single Zn atom on freestanding 1H-MoTe2 monolayer with an Te divacancy formed by removing the top and bottom Te atoms of one column
functional: RPBE on r2SCAN+rVV10 geometries
remark: not checked against measurements; the path didn't fully converge; may not be converged; a trap on the path costs more to leave; assumes that the spin changes freely; leaving the opening costs more
penetration barrier through the sheet from the landing site: 0.66 eV

clean (10-10) surface of wurtzite ZnO, F atom (bonded to Mo; F-Mo 1.83 Å; one of 2 alike) of intact adsorbed MoF6, surface coverage 0.75 nm⁻²
functional: r2SCAN ΔSCF on r2SCAN+rVV10 geometries
remark: not checked against measurements; at best metastable, as a reacted form is lower; a bond of the surface opens; less sure, as electrons probably drifted into a level that the hole pulls down
F 1s XPS chemical shift referenced to the F atom bonded to Mo in the free MoF6 molecule: -3.03 eV
electronic relaxation part of the fluorine 1s XPS shift, referenced to F attached to Mo in MoF6 vapour: -1.80 eV

uncovered (111) face of rhodium, surface Rh atom (bonded to 9 Rh, and to W of the adsorbate; level with the adsorbate-free surface's top heavy atom) beside intact adsorbed WOCl4, surface coverage 1.01 nm⁻²
functional: r2SCAN on r2SCAN+rVV10 geometries
remark: partly dissociated, with a bond stretched by over 18%; at best metastable, as a reacted form is lower
Bader charge on Rh in the ground state: -0.14 e
Bader charge of Rh with the core hole (hole charge included): -0.23 e

Mn diffusion along the Cu Σ5(001) twist GB (fcc)
functional: DFT (PBEsol)
remark: the same calculation in r2SCAN missed its lab check; may depend on the cell's width
segregation energy, E_seg, with respect to the most stable bulk site in Cu (negative for attraction): -0.14 eV

amorphous Ga-Zn mixed oxide with a molar Ga-to-Zn ratio of 1:5, Zn atom (bonded to 3 O; to 4 O without the defect; 2.71 Å from the defect) at interstitial H (charge +1; as a hydroxyl; nearest metals Zn at 2.5 Å, Zn at 2.6 Å, Zn at 2.6 Å, Zn at 2.7 Å and Zn at 2.7 Å)
functional: HSE06 on r2SCAN geometries
remark: such values missed their lab check; a learned potential made the glass; includes a lasting rearrangement of the glass
⁶⁷Zn NQCC (C_Q): 50.0 MHz

Os (osmium) [P63/mmc], Be diffusion via vacancies, substitutional on the Os site, paired with V_Os
functional: PBEsol on r2SCAN geometries
remark: not checked against measurements
barrier to long-range 3D migration: 2.48 eV
highest saddle-point energy for solute jumps, relative to the most stable solute–vacancy pair: 0.55 eV
solute–vacancy binding energy (positive = attractive): 0.28 eV

γ-InSe:As (R3m) with 3.12% of Se replaced by As (5.3 × 10^20 cm^-3), bulk layered crystal, periodic array of neutral dopants, site beside 3 In (in its layer's lower half, along z), at the undoped r2SCAN+rVV10 lattice, site symmetry 3m
functional: r2SCAN+rVV10
remark: not checked against measurements; another form is close in energy, and other methods may prefer it
average As nearest-neighbor distance: 2.595 Å
shift of As away from its nominal lattice site: 0.16 Å
average bond length of the replaced host atom before doping: 2.645 Å
direction-averaged linear strain of the lattice at zero stress: -0.132 %
strain along the c axis if the cell were allowed to relax: -1.097 %
eigenstrain perpendicular to the c axis: 0.350 %

monoclinic hafnium dioxide [P21/c], pair made of S at the O position and Mg at the Hf position (S_O–Mg_Hf), ground-state configuration in each charge state
functional: HSE06 hybrid DFT
remark: not checked against measurements
formation energy relative to the unstrained crystal at -1.5% hydrostatic volume strain, charge +2, Fermi energy at the valence band edge: 129 meV
formation energy relative to the unstrained crystal at +1.5% hydrostatic volume strain, charge +2, Fermi energy at the valence band edge: -160 meV
ΔE_form (-2% biaxial strain, (001) plane, q = +2, EF at VBM): 195 meV
ΔE_form (+2% biaxial strain, (001) plane, q = +2, EF at VBM): -354 meV
ΔE^f (q = +2, EF = Ev, σ ∥ [100], ε = -1%): 10 meV
ΔE^f (q = +2, EF = Ev, σ ∥ [100], ε = +1%): -22 meV

amorphous In-Zn mixed oxide with a molar In-to-Zn ratio of 5:1, O atom (bonded to 4 In; to 3 In without the defect; 2.71 Å from the defect) at an O vacancy holding one H (charge +1; as H on metal; the missing O was bonded to 4 In; nearest metals In at 2.0 Å, In at 2.4 Å, In at 2.4 Å, In at 2.9 Å and In at 3.4 Å)
functional: HSE06 on r2SCAN geometries
remark: such values missed their lab check; a learned potential made the glass
¹⁷O quadrupolar coupling constant C_Q: 2.63 MHz

OH-terminated anatase TiO2(001) (4.7 terminal OH nm⁻²), C atom (bonded to 3 H and C) of intact adsorbed butanal, surface coverage 0.78 nm⁻²
functional: HSE06 ΔSCF on r2SCAN+rVV10 geometries
remark: the real surface's full reconstruction is left out; at best metastable, as a reacted form is lower; a bond of the surface opens
C 1s binding energy (referenced to the vacuum level of the adsorbate-free surface, calibrated to one measured line): 290.56 eV

a regular C-C bond with added Cl near the interface of SiO2 on the polar faces of 4H-SiC (model 4), 1.1 Å into the 4H-SiC from interface 1, the Si face, (0001), of 4H-SiC against SiO2
functional: r2SCAN meta-GGA
remark: one site in one model; the passivant doesn't stay bonded at the defect; the defect moves or rebonds away from this site; its depth differs with its charge; the same calculation in HSE06 missed its lab check
thermodynamic transition level ε(+1/-1) relative to the 4H-SiC valence band maximum: 0.92 eV

AlH2Br adsorbed on the ZrAl3(110) surface, D0₂₃ structure, Al-terminated
functional: rev-vdW-DF2
remark: this method missed its lab check on binding energies
harmonic Gibbs free energy of adsorption at 10 Pa and 200 °C: -0.89 eV
harmonic Gibbs free energy of adsorption at 10 Pa and 300 °C: -0.62 eV
harmonic Gibbs free energy of adsorption at 10 Pa and 400 °C: -0.36 eV

amorphous La2Si2O7, one H2 molecule, at one cell's bottleneck, in a ring of 3 La, 2 Si and 5 O atoms, centred 1.97 Å from the nearest atom of the undisturbed glass, closest contact H to O 1.99 Å
functional: PBE0-D3(BJ) on r2SCAN+rVV10 geometries
remark: not checked against measurements; a learned potential made the glass; bonds of the glass change; the barrier is only a lower bound for its path; a lower path may be missing
permeation activation energy EP (maximum along the most favorable pathway through the glass, measured from the free gas): 0.97 eV
diffusion barrier (highest point on the lowest-barrier path through the glass, relative to the lowest-energy site): 1.23 eV

cluster of 2 copper atoms on the (100) face of silicon (2×1 reconstruction), with one NH2 and one H coadsorbed on every dimer and all NH2 lined up on one side of the row, adsorption only, no surface reaction
functional: HSE06+D3(BJ)//r2SCAN+rVV10
remark: the same calculation in r2SCAN+rVV10 missed its lab check; may include a change of the surface itself; an atom lies within the surface; rests on an intact structure that is metastable against reacting with the surface; the program warned about an electronic state; the heaped form may be barely stable, or a saddle
relative energy of the upright or heaped isomer with respect to the flat-lying isomer: 0.82 eV

amorphous In-Ga oxide (In:Ga = 1:1), O atom (bonded to 1 In and 2 Ga; 2.82 Å from the defect) at an O vacancy with one H 2.1 Å away (charge -1; as H on metal; the missing O was bonded to 3 Ga; the metals nearest to the vacant site are Ga at 1.7 Å, In at 1.7 Å, Ga at 2.7 Å, Ga at 3.3 Å and Ga at 3.4 Å)
functional: LAK on r2SCAN geometries
remark: such values missed their lab check; a learned potential made the glass; metals trap two of the electrons, and in HSE06 such forms are almost never as stable as charge +1; includes a lasting rearrangement of the glass
¹⁷O quadrupolar coupling constant C_Q: 5.28 MHz

monoclinic zirconium oxide, Zn at the Zr position (Zn_Zr), charge -1, spin 1/2, about C1 symmetry, nucleus: O with 3 Zr at 2.15 to 2.24 Å and 1 Zn at 2.34 Å, 2.61 Å from the atom with the most spin
functional: r2SCAN on HSE06 geometries
remark: this charge is never the stable one; in a test radical the isotropic part was over 25% off the all-electron value
¹⁷O A_iso: -9.13 MHz
axial component of the ¹⁷O hyperfine tensor, (A∥ − A_iso)/2: -7.98 MHz

SiH3CH3(ads) → CH3(ads) + SiH3(ads) on CoSi2(111) (Si termination, Si precoverage 16.1 nm⁻²), in-plane cell area 1.12 nm²
functional: harmonic transition-state theory on optB88-vdW//rev-vdW-DF2
remark: the same calculation in rev-vdW-DF2 missed its lab check on clean surfaces' barriers
log10(k1/s⁻¹), forward step, T = 200 °C: -5.4
log10(k1/s⁻¹), forward step, T = 300 °C: -2.5
log10(k1/s⁻¹), forward step, T = 400 °C: -0.5
log10 of the reverse rate constant in s⁻¹ at 300 °C, per site at unit coverages: -10.8
log₁₀ of the surface reaction probability per collision from the gas phase at 300 °C: -14.6

gas-phase ligand exchange SiH2I2 + Al(N(CH3)2)3 → SiHI2N(CH3)2 + AlH(N(CH3)2)2
functional: ωB97X-D3(BJ)
first reactant's reacting Si–H bond length: 1.48 Å
Mayer bond order of the reacting Si-H bond in the first reactant: 0.94
first reactant's Hirshfeld charge on silicon: 0.24 e
separation between the Al and N atoms of the second reactant's reacting bond: 1.78 Å
Mayer bond order of the reacting Al-N bond in the second reactant: 1.11
Hirshfeld charge on Al in the second reactant: 0.58 e

initially unpassivated molybdenum (211) surface with sulfur adsorbed to an areal density of 12.4 atoms/nm², surface area of 0.97 nm² per cell
functional: r2SCAN+rVV10
remark: a rebuilt layer, which a real surface needn't reach; r2SCAN+rVV10's magnetism here may be an artefact
average Bader charge on added S atoms coordinated to 4 Mo: -0.80 e
mean bonded S-Mo interatomic distance, added S attached to 4 Mo: 2.457 Å

MoP (molybdenum phosphide) [P-6m2], Nb diffusion via vacancies, Mo sublattice, paired with V_Mo, rich limits at the elemental references or the onset of spontaneous vacancy formation, other compounds not considered
functional: RPBE on r2SCAN geometries
remark: the same calculation in r2SCAN missed its lab check; a structure wasn't relaxed in its final electronic state; diffusion in real samples may be far faster
Ea for diffusion, equilibrium cv, Mo-rich: 5.96 eV
Ea for diffusion, equilibrium cv, P-rich: 4.71 eV

α-aluminium oxide [R-3c], pair made of Cu in an interstitial position and La at the Al position (Cu_i–La_Al), charge state +1
functional: r2SCAN meta-GGA
remark: such values missed their lab check, which had only other elements
Al 2p initial-state CLS (binding-energy scale, perfect-crystal reference) of one atom at a distance of 0.4 Å from the defect centre: 0.42 eV
Al 2p initial-state CLS (binding-energy scale, perfect-crystal reference) of one atom at a distance of 4.8 Å from the defect centre: 0.63 eV

bilayer of WSiGeN4 (N-Si-N-W-N-Ge-N from the bottom) on MoSi2N4 in AbBcBbA CbBaBbC stacking, site letters run upward, cations lowercase and anions uppercase, layers constrained to equal in-plane lattice constants
functional: HSE06 on r2SCAN+rVV10 geometries
remark: not checked against measurements
valence band edge Ev at the zone centre relative to the vacuum above the top surface: -6.001 eV
layer-resolved VBM weight (layer 1, numbered bottom to top): 1 %
layer-resolved VBM weight (layer 2, numbered bottom to top): 99 %
EC(K) − E_vac,top: -4.183 eV
proportion of the conduction-band-edge state localised in layer 1 from the bottom: 100 %
proportion of the conduction-band-edge state localised in layer 2 from the bottom: 0.00 %

amorphous InGaZnO_x (In/Ga/Zn molar ratio 5/1/6), O atom (bonded to 1 Ga and 2 Zn; 2.93 Å from the defect) at interstitial H (charge -1; as a hydroxyl; nearest metals In at 2.7 Å, Zn at 2.7 Å, Ga at 2.8 Å, Zn at 2.8 Å and Zn at 3.3 Å)
functional: HSE06 on r2SCAN geometries
remark: such values missed their lab check; a learned potential made the glass; it may ionize in a larger cell; metals trap two of the electrons, and in HSE06 such forms are almost never as stable as charge +1
¹⁷O quadrupolar coupling constant C_Q: 5.38 MHz

water-induced Ge–Ge bond scission in the Ge(OH)2F-GeH3 cluster model of germanium in aqueous solution, associative mechanism, in pure water, 3 extra water molecules treated explicitly
functional: PBE0-D3(BJ)/SMD//B3LYP-D4
remark: this method missed its lab check
complexation free energy at 25 °C (reactant complex minus separated reactants): 13.5 kJ/mol
ΔG_TS1 vs. isolated reactants (Ge–O bond making plus 2 H transfers, T = 25 °C): 56.0 kJ/mol
free-energy difference at 25 °C (first intermediate, an adduct, minus separated reactants): 52.6 kJ/mol
Gibbs free energy ΔG at 25 °C of the second transition state, in which the Ge–Ge bond breaks, referenced to infinitely separated reactants: 155.1 kJ/mol
Gibbs free energy of the second intermediate (bond cleaved, new group on the central atom) relative to the separated reactants at 25 °C: 149.2 kJ/mol

B-niobia, Na at the Nb position (Na_Nb)
functional: HSE06 hybrid DFT
remark: this charge state isn't settled
nearest-neighbor Na-O distance (charge state -1): 2.14 Å
off-center distance of the Na dopant, charge state -1: 0.34 Å
nearest-neighbor Na-O distance (charge state -4): 2.14 Å
off-center distance of the Na dopant, charge state -4: 0.11 Å

gaseous CH2SiH3, name: silylmethyl radical
functional: binary-encounter-Bethe (BEB) theory on G0W0 levels//ωB97X-D3(BJ)
remark: not checked against measurements
total ionisation cross section σ_ion for 10 eV electrons: 0.0314 Å²
total ionisation cross section σ_ion for 12 eV electrons: 0.191 Å²
total ionisation cross section σ_ion for 15 eV electrons: 1.10 Å²
total ionisation cross section σ_ion for 20 eV electrons: 2.98 Å²
total ionisation cross section σ_ion for 30 eV electrons: 5.55 Å²
total ionisation cross section σ_ion for 50 eV electrons: 7.26 Å²

aqueous cleavage of the Si-N bond of Si(NHSiH3)2(OH)-NHSiH3 (a cluster model of silicon nitride) by the HO2⁻ anion with its O-O bond intact, explicit solvation by 3 further H2O, 1 mol dm⁻³ etchant, by an associative mechanism
functional: ωB97M-V/C-PCM//B3LYP-D4
remark: this method missed its lab check; ωB97M-V's Si-N barriers are far below those from measured etch rates
overall free-energy barrier ΔG‡ (25 °C, largest climb from the reactants or any earlier minimum): 59.2 kJ/mol
decadic logarithm of the Eyring–Polanyi rate per bond in s⁻¹ at 25 °C with etchant at 1 mol dm⁻³: 2.4

amorphous In-Ga oxide (In:Ga = 1:5), Ga atom (bonded to 4 O; 3.75 Å from the defect) at an O vacancy with one H 2.9 Å away (charge -1; as H on metal; the missing O was bonded to 4 Ga; the metals nearest to the vacant site are Ga at 1.4 Å, Ga at 1.5 Å, Ga at 2.4 Å, Ga at 3.5 Å and Ga at 3.8 Å)
functional: LAK on r2SCAN geometries
remark: such values missed their lab check; a learned potential made the glass; metals trap two of the electrons, and in HSE06 such forms are almost never as stable as charge +1
⁷¹Ga quadrupole coupling constant (C_Q): 32.0 MHz

wurtzite gallium(III) nitride [P63mc], pair made of a Ga vacancy and Mn at the Ga position (V_Ga–Mn_Ga), charge -2, spin 3/2, about Cs symmetry, nucleus: Ga with 4 N at 1.94 to 1.95 Å, 3.2 Å from the atom with the most spin, mean of 2 alike, the higher in isotropic coupling's size of 2 such
functional: r2SCAN on HSE06 geometries
remark: may be spin-contaminated
CQ(⁶⁹Ga): -3.84 MHz
Voronoi atomic spin population ρ: 0.013 electrons

gas-phase reaction Ti(NEtMe)(OMe)3 → Ti(OMe)3 + NEtMe
functional: a collision-limit estimate on PBE0-D3(BJ)
remark: not checked against measurements
upper bound on log10(k∞/s⁻¹) at 200 °C: -10.3
upper bound on log10(k∞/s⁻¹) at 300 °C: -5.0
upper bound on log10(k∞/s⁻¹) at 400 °C: -1.2

a free-standing (110) film of 6 cation layers cut from rutile (P42/mnm) TiO2, 2×1 cell, bare, doped with 1 Al for Ti and 1 interstitial H per 38 Å² cell, dopants in the outermost cation layer
functional: r2SCAN on r2SCAN+rVV10 geometries
remark: not checked against measurements
solution energy (taking up corundum and H2O and giving off rutile TiO2): -0.141 eV per Al
vacuum-level offset of the doped film minus that of the undoped film (dopant-side face relative to the opposite face): -0.87 eV

first transition state in the aqueous cleavage of the Ga-O bond of Ga(OH)2(H2O)-OZn(OH)(H2O)2 (a cluster model of an oxide of In, Ga, Zn or Sn, such as IGZO or ITO) by HF, 3 further explicit waters, etchant at 1 mol/L, a path on which the metal first binds the new group; at this point: Ga-F forms
functional: B3LYP-D4/C-PCM
magnitude of the unstable-mode frequency: 86 1/cm